LDA predicts that HgCd3STe3 (P3m1, trigonal) has an E_f of -0.35 eV/atom. BLYP predicts that the point defect Va(O)^{0} (next to 1 Mg and 2 Si) in MgSiO3 (C2/m, monoclinic) (30-atom cell) has a calculated widest gap in the density of states around E_F of 2.459 eV and a calculated HOMO-LUMO gap of 2.459 eV. When undoped MgSiO3 (enstatite, Pbca) is measured, the band gap is 8.8 eV (300 K, normal-incidence specular reflectance).